First-principles data

Calculations on Si: the Si(001) surface with 3 P and 3 H added, and 2 Si removed, structure c1f987 with PBEsol yield an energy from the start of -3.31 eV.